RbVS3 (Cmc21); r²SCAN+rVV10; energy above hull: 37 meV/atom; cohesive energy: 4.14 eV/atom; density: 3.11 g/cm³